Simulation summary

crystal	space group	system	method	result
h-boron nitride	#194	-3.6% uniaxial strain along [1-100], other dimensions held	rev-vdW-DF2	electron effective mass 0.53 m_e
Cd2ZnSb2	P3m1	-	LDA	density of states within about 0.2 eV of the Fermi level 0.305 states/eV per atom